DFT results

Cu2Ge2SiAs4 (space group I-4m2); r²SCAN; calculated band-gap energy: 0.00 eV
BaNdO(BO3) (space group Pm); HSE06 (remark: 4f levels left out); calculated band-gap energy: 4.83 eV
Li2TaNbO6 (space group R3); HSE06; calculated band-gap energy: 5.71 eV
pyrochlore Lu2Ge2O7; HSE06; calculated band-gap energy: 5.30 eV